Simulation summary

Q: What does r2SCAN+rVV10 give for TlAuTc2O8 [C2/m]?
A: The energy of formation is -1.19 eV/atom.